Relaxed structures from a DFT study of the reaction CH3C(O)CHC(CH2)O* → CH3C(O)CHCCH2* + O* on Si-terminated IrSi(011) (axes b < a < c) precovered with 2.5 OH per nm²

They can include metastable forms and reference structures, such as a clean host or a free molecule. Learned potentials proposed many of the starting structures, and made any amorphous part.

A slab (H4Ir48O4Si48), relaxed in rev-vdW-DF2 with the first 48 atoms held:
104
Lattice="13.176 0 0 -5.5698 11.9409 0 0 0 25" pbc="T T F"
Si 6.923 2.416 6
Si -0.296 2.818 6
Si 2.237 5.401 6
Si 8.194 5.803 6
Si -2.449 8.386 6
Si 3.507 8.788 6
Si 6.04 11.371 6
Si -1.179 11.774 6
Ir 0.398 0.6 6.788
Ir 4.62 2.107 6.788
Ir 8.888 3.585 6.788
Ir -0.066 5.092 6.788
Ir 4.201 6.571 6.788
Ir 8.423 8.078 6.788
Ir -0.485 9.556 6.788
Ir 3.737 11.063 6.788
Ir 6.696 0.194 7.05
Ir 10.963 1.672 7.05
Ir 2.009 3.179 7.05
Ir 6.277 4.657 7.05
Ir -2.677 6.164 7.05
Ir 1.59 7.643 7.05
Ir 5.812 9.15 7.05
Ir -3.096 10.628 7.05
Si 2.703 0.961 7.837
Si 8.66 1.364 7.837
Si 11.193 3.947 7.837
Si 3.973 4.349 7.837
Si 6.506 6.932 7.837
Si -0.713 7.334 7.837
Si 1.82 9.917 7.837
Si 7.777 10.319 7.837
Si 12.434 0.724 8.916
Si 5.215 1.126 8.916
Si 7.747 3.709 8.916
Si 0.528 4.111 8.916
Si 3.061 6.694 8.916
Si 9.018 7.096 8.916
Si -1.625 9.68 8.916
Si 4.331 10.082 8.916
Ir 10.131 0.415 9.704
Ir 1.222 1.894 9.704
Ir 5.444 3.401 9.704
Ir 9.712 4.879 9.704
Ir 0.758 6.386 9.704
Ir 5.025 7.864 9.704
Ir -3.929 9.371 9.704
Ir 0.339 10.849 9.704
Ir 7.52 1.5 9.907
Ir -1.38 2.956 9.895
Ir 2.833 4.49 9.905
Ir 7.111 5.94 9.892
Ir -1.86 7.48 9.878
Ir 2.429 8.944 9.898
Ir 6.631 10.46 9.881
Ir -2.258 11.929 9.896
Si 3.513 2.268 10.739
Si 9.502 2.65 10.741
Si -1.177 5.257 10.684
Si 4.814 5.641 10.734
Si 7.311 8.241 10.684
Si 0.131 8.613 10.72
Si 2.624 11.223 10.739
Si -4.552 11.593 10.725
Si 0.099 2.108 11.882
Si 6.14 2.486 11.892
Si 8.619 5.078 11.917
Si 1.413 5.487 11.934
Si 3.932 8.088 11.924
Si -3.287 8.48 11.92
Si -0.783 11.093 11.889
Si 5.241 11.446 11.876
Ir 6.275 4.838 12.54
Ir -2.52 6.249 12.451
Ir 1.594 7.813 12.537
Ir 5.987 9.228 12.475
Ir -3.091 10.796 12.545
Ir 6.844 0.268 12.593
Ir 10.964 1.846 12.553
Ir 2.145 3.254 12.559
Ir -0.531 4.303 12.695
Ir 7.972 7.278 12.685
Ir 4.194 1.346 12.805
Ir 8.382 2.879 12.785
Ir 3.681 5.869 12.776
Ir -1.024 8.811 12.754
Ir 3.316 10.29 12.791
Ir 7.478 11.793 12.762
Si 9.102 0.639 13.418
Si 1.847 1.017 13.401
Si 4.405 3.638 13.395
Si 0.959 9.97 13.391
Si 10.373 4.044 13.62
Si -0.337 6.577 13.586
Si 5.691 7.03 13.601
Si 8.166 9.556 13.616
O -0.318 6.435 15.25
O 10.324 4.214 15.265
O 5.742 7.247 15.256
O 8.274 9.511 15.268
H -2.241 4.892 15.614
H 0.073 7.181 15.736
H 7.714 8.825 15.678
H 5.255 6.596 15.79
